First-principles data

CuZn2AlTe4 (space group #82) / r2SCAN / shear modulus 26 GPa / Young's modulus E 67 GPa